r2SCAN + a Boltzmann size-effect model gives MoCo2B4 in Immm, orthorhombic ((100)-oriented single crystal, current direction [010], completely diffuse boundary scattering at the surfaces) (remark: not checked against measurements; its bulk resistivity comes from a calculation that missed its lab check) a 295 K resistivity of a square nanowire, 5 nm × 5 nm cross-section of 26.2 micro-ohm cm, a 295 K resistivity of a square nanowire, 10 nm × 10 nm cross-section of 17.6 micro-ohm cm and a 295 K resistivity of a square nanowire, 20 nm × 20 nm cross-section of 13.2 micro-ohm cm.
r2SCAN+rVV10 gives the reaction Al-O + HCl → Al-Cl + H-O of one molecule with one Al-O bond in glassy Al3O3N (at one 1.76 Å bond picked as typical, with the attacked Al bonded to 2 O and 2 N, and the leaving O to 3 Al at angles of 93° and 137° to the bond, at the transition state) (remark: a learned potential made the glass; other bonds change too; the attacked bond doesn't fully break) an atoms-in-molecules (AIM) charge on the Al undergoing attack of 2.44 e, a QTAIM charge of the leaving O atom of -1.62 e, a net Bader charge on the reacting molecule's Cl of -0.54 e and a net Bader charge on the transferring H of 0.39 e.
rev-vdW-DF2 predicts that the band of the Zn-O stretch of OH bonded to two Zn (one mode per cell) at the reacting site after the step O-AlCl2* + H2O → O-AlCl(OH)* + HCl (earlier: AlCl3 monomer binds at O-H and loses Cl as HCl) on amorphous InGaZnO4 with 6.9 OH/nm² (A_cell = 1.2 nm²) (remark: not checked against measurements; one small patch, and a learned potential made the glass; the product may have lower forms; less sure, as it couples to atoms that were held) has an IR band intensity per simulation cell (electric field along the surface normal) of 0.4 km/mol.
ωB97M-V/SMD//B3LYP-D4 with no outer waters predicts that the MoOCl2(OH)3²⁻ ion in water solution (distorted O_h, 2S+1 = 2) has a Wiberg index for the molybdenum–chlorine bond of 0.39, a molybdenum–oxo Wiberg bond order (WBO) of 1.74, a lowest Mo–OH Wiberg bond index of 0.59 and a WBI_max(Mo–OH) of 0.68.
r2SCAN meta-GGA predicts that an O atom (bonded to 1 Ga and 3 Zn; 2.88 Å from the defect) at an O vacancy holding one H (charge +1; as H on metal; the missing O was bonded to 1 In, 1 Ga and 1 Zn; nearest metals Ga at 1.7 Å, Zn at 1.8 Å, In at 2.3 Å, Zn at 3.4 Å and In at 3.5 Å) in amorphous mixed oxide of indium, gallium and zinc in the atomic proportions 5:1:3 (remark: not checked against measurements; a learned potential made the glass; without the cell's charged background, about 0.2 eV higher per unit of positive charge; with the core hole its sign may differ) has an O 1s binding energy shift without final-state effects, relative to the O average in the defect-free film of 0.54 eV and an initial-state O 1s core-level shift (CLS) from the same atom's binding energy in the pristine structure of 0.20 eV.
RPBE on r2SCAN geometries gives a Fe interstitial defect (Fe_i) in Nb4N3 in I4/mmm, tetragonal (remark: not checked against measurements) a heat of solution of Fe from bulk iron of 3.12 eV.
r2SCAN meta-GGA gives a Zn atom (with a share of the trapped electrons; neighbours O at 1.99, 2.00 and 2.19 Å; nearest metal Ga at 2.44 Å; 1.75 Å from the defect) at an O vacancy (charge 0; the missing O was bonded to 1 Ga and 3 Zn; nearest metals Ga at 1.6 Å, Zn at 1.7 Å, Zn at 2.6 Å, Zn at 2.8 Å and Ga at 3.2 Å) in a-GaZnO (Ga:Zn = 1:5) (remark: a learned potential made the glass) an additional s electron count in the atom's sphere compared with its defect-free value of 0.08.
r2SCAN meta-GGA predicts that an Ru atom dissolved interstitially in amorphous Y2O3 (charge: 0, configurational average over supercells) (remark: a learned potential made the glass) has a Bader charge of Ru at the highest-energy point of the migration path of 0.12 e, a total magnetic moment at the transition state of migration of 0.0 Bohr magnetons, a closest-atom distance from Ru in the transition-state configuration for migration of 2.15 Å and a host strain energy at the saddle point of the hop of 0.85 eV.
PBEsol on r2SCAN+rVV10 geometries predicts that (0001)-oriented wurtzite AlN between shorted (111)-oriented platinum electrodes (8 cation planes thick, fcc Pt strained to fit the film, single domain, with 1/3 O added for each outermost cation at its top interface) (remark: not checked against measurements; an electrode reconstructed; an interface reacted) has a difference in average electron barrier height of the two interfaces (polarization up minus down) of -0.55 eV and an energy of the up-polarized state relative to the down-polarized state of 0.44 J/m^2.
RPBE gives the bcc Mo Σ9 (114)[1-10] symmetrical tilt grain boundary containing Sc (solute coverage of 1.19 nm⁻²) (remark: the same calculation in r2SCAN missed its lab check) an E_seg at the most stable site (reference: most stable site in bulk Mo, negative = bound) of -1.31 eV.
HSE06 hybrid DFT gives F on O's site next to Sc on Zr's site in monoclinic ZrO2 in P21/c (charge +1, spin 1/2, on the O site with 3 Zr at a mean 2.09 Å, about C1 symmetry, nucleus: Zr with 7 O at 2.04 to 2.26 Å, 2.26 Å from the atom with the most spin) a C_Q(⁹¹Zr) of -36.3 MHz, an asymmetry of the EFG tensor of 0.49, a spin-up minus spin-down electron count in the atom's Voronoi cell of -0.013 electrons, a l = 0 projected spin population in the atom's PAW sphere of -0.002 electrons, a p-orbital spin population in the atom's PAW sphere of -0.001 electrons and a d-projected spin magnetization within the atom's PAW sphere of -0.010 electrons.
r2SCAN+rVV10 predicts that Nd/Al co-doped BaTiO3 perovskite (6 Nd replacing Ba and 6 Al replacing Ti per 8 f.u.) (one quasi-random cell, stress-free, space group Ama2, pseudocubic axes a ≤ b ≤ c) (remark: not checked against measurements) has a lattice parameter along the a axis of 3.792 Å, a cell parameter along the b axis of 3.819 Å, a lattice parameter c of 3.819 Å, a V_cell/Z of 55.30 Å³, an average inter-octahedral bond angle at the shared anions of 167.5 ° and a max. cell-angle deviation from 90° of 0.2 °.
r2SCAN meta-GGA predicts that an O atom (bonded to 4 Ga; 3.84 Å from the defect) at an O vacancy (charge +2; the missing O was bonded to 3 Ga; nearest metals Ga at 1.6 Å, Ga at 2.1 Å, Ga at 2.2 Å, Ga at 3.1 Å and Ga at 3.3 Å) in non-crystalline Ga2O3 (remark: not checked against measurements; a learned potential made the glass; includes a lasting rearrangement of the glass; without the cell's charged background, about 0.2 eV higher per unit of positive charge; with the core hole its sign may differ) has an O 1s binding energy shift without final-state effects, relative to the O average in the defect-free film of 0.16 eV and an initial-state O 1s core-level shift (CLS) from the same atom's binding energy in the pristine structure of -0.05 eV.
r2SCAN molecular dynamics predicts that one impact of a neutral 50 eV Ar atom on Cl-Si(111) with one Si-Cl bond on each topmost Si atom (θ = 0°, impact point 0.1 Å from the uppermost Si atom, impact parameter 0.10 Å to an Cl at +2.1 Å and 0.10 Å to an Si at 0 Å relative to the top, T_s = 0 K, depth positive below the highest host atom, negative above) (remark: one trajectory, not a mean) has a nearest-neighbor distance d_NN of the projectile at 0.8 fs of 3.67 Å, a nearest-neighbor distance d_NN of the projectile at 5 fs of 3.02 Å, a nearest-neighbor distance d_NN of the projectile at 9.2 fs of 2.38 Å, a nearest-neighbor distance d_NN of the projectile at 13.5 fs of 1.76 Å, a nearest-neighbor distance d_NN of the projectile at 18.8 fs of 1.34 Å and a nearest-neighbor distance d_NN of the projectile at 20.1 fs of 1.37 Å.
HSE06 hybrid DFT gives oxygen-vacancy–hydrogen complex near the interface of an amorphous Al2O3 film on amorphous SiO2 (in the amorphous SiO2, 0.5 Å away from interface 1) (remark: one site in one model) a net spin moment, q = -1 of 0.00 Bohr magnetons, a d(H–Si), shortest bond of the H atom, q = -1 of 1.448 Å and a partial charge of the hydrogen atom from intrinsic atomic orbitals, charge state -1 of -0.12 e.
TASK on r2SCAN geometries gives GaN (P63mc) with Sc on 1.39% of the Ga sites (6.1×10²⁰ cm⁻³) (periodic array of neutral dopants, at the undoped r2SCAN lattice, no spin-orbit coupling) (remark: not checked against measurements) a ΔE_VBM (doped minus undoped, host cores aligned) of -0.026 eV, a VBM spectral weight of 99 %, a scandium character of the valence band edge of 0.4 %, a shift of the conduction band minimum on doping, referenced to the host atomic cores of 0.033 eV, a spectral weight retained by the conduction band edge of 99 % and a proportion of the CBM wavefunction residing on Sc of 0.2 %.
ωB97M-V//r2SCAN+rVV10 gives SiH3(NMe2) adsorbed on diamond(111), with one H on each top C atom (coverage 1.14 × 10¹⁴ cm⁻², molecular state) (remark: not checked against measurements) an adsorption energy, negative when adsorption is favourable of -0.51 eV.
PBEsol on r2SCAN+rVV10 geometries gives the W/o-Hf0.5Zr0.5O2/W stack in short circuit ((001)-oriented Pca2_1 film, (110)-oriented metal) (8-cation-plane ordered-alloy film, bcc W electrodes strained to the film's in-plane lattice, abrupt monodomain model, P referenced to cubic fluorite, top electrode's interfacial plane replaced by Ti, polarization directed toward the top interface) (remark: not checked against measurements; a band edge is near the Fermi level in r2SCAN+rVV10, so carriers may spill into the film) an out-of-plane electric field E_film (negative if opposed to the polarization P) of -5.1 MV/cm.
r2SCAN on r2SCAN+rVV10 geometries gives the reaction Ge-Se + NH3 → Ge-NH2 + H-Se of one molecule with one Ge-Se bond in glassy GeSe (a 2.4 Å bond chosen as representative, in a 96° Ge–Se–Ge bridge, with 2 Se and 2 Ge on the attacked Ge and 2 Ge on the leaving Se) (remark: not checked against measurements; a learned potential made the glass; other bonds change too) an energy of the molecular precursor state relative to the gas-phase molecule plus the empty glass of 0.11 eV.
rev-vdW-DF2 on r2SCAN+rVV10 geometries predicts that Cd (single atom) / free-standing pristine 1L 1T-SnS2 (remark: the same calculation in r2SCAN+rVV10 missed its lab check; may not be converged; a lower state that displaces an atom of the sheet isn't counted) has an E_b at the lowest-energy site, relative to the free atom (positive = bound) of 0.05 eV.
PBE0-D3(BJ)/SMD//B3LYP-D4 gives the aqueous cleavage of the Si-N bond of SiF3-N(CH3)2 (a cluster model of SiCN) by water (helped by H3PO4) (3 further explicit waters, etchant at 1 mol/L, associative path) (remark: this method missed its lab check; the change with temperature is unreliable; rough, as its top isn't a saddle; ωB97M-V's Si-N barriers are far below those from measured etch rates) a log10 k (Eyring, per bond, k in s⁻¹, 80 °C, 1 M etchant) of 4.2 and a log10 k (Eyring, per bond, k in s⁻¹, 160 °C, 1 M etchant) of 6.0.
r2SCAN meta-GGA gives the C-Sc pair (CSi–ScSi) in 4H-carborundum in P6_3mc, hexagonal (4H host, defect of charge -1 at the Si site having 4 C atoms between 1.88 and 1.89 Å away) a Bader partial charge q on one carbon atom lying 1.1 Å from the defect center of -1.88 e, a Bader partial charge q on one carbon atom lying 1.5 Å from the defect center of 0.09 e, a q_Bader(C) averaged over 2 atoms 2.3 Å from the defect center of -2.02 e, a q_Bader(Si) averaged over 2 atoms 2.6 Å from the defect center of 2.71 e, a Bader partial charge q on one carbon atom lying 2.6 Å from the defect center of -2.64 e and a Bader partial charge q on one carbon atom lying 2.7 Å from the defect center of -2.64 e.
HSE06 on r2SCAN geometries gives nickel interstitial at a perfect basal screw dislocation with b = 1/3⟨11-20⟩ in GaN (gallium mononitride) in P6_3mc, hexagonal (Burgers vector 1/3⟨11-20⟩, line along ⟨11-20⟩, core structure: shuffle set, in the middle of a six-membered ring, one defect per 12.7 Å of line) (remark: not checked against measurements) a ground-state charge of the core-segregated defect with E_F at the middle of the band gap of 1 e, a most stable charge state in the bulk with the Fermi level at mid-gap of 1 e, a (+2/+1) transition level above the bulk valence band maximum for the defect at the dislocation core of 0.95 eV, a (+1/0) transition level above the bulk valence band maximum for the defect at the dislocation core of 2.03 eV, a +2/+1 charge-state transition energy in the bulk crystal, away from the dislocation, referenced to the bulk valence band edge of 1.29 eV and a +1/0 charge-state transition energy in the bulk crystal, away from the dislocation, referenced to the bulk valence band edge of 2.36 eV.
DD-PBE0 on HSE06 geometries gives Hf-site Ta (TaHf) in o-hafnium(IV) oxide in Pca2_1, orthorhombic (charge -2, spin 1/2, about C1 symmetry, nucleus: O with 1 Ta at 2.06 Å and 2 Hf at 2.12 to 2.13 Å, 2.06 Å from the atom with the most spin) (remark: this charge is never the stable one; the electron may be partly the host's own) a Fermi contact hyperfine coupling a_iso of ¹⁷O of -0.21 MHz, an A_dip(¹⁷O) (A∥ = A_iso + 2A_dip) of -4.19 MHz, a nuclear quadrupole coupling constant of ¹⁷O of 2.31 MHz and a spin-up minus spin-down electron count in the atom's Voronoi cell of 0.042 electrons.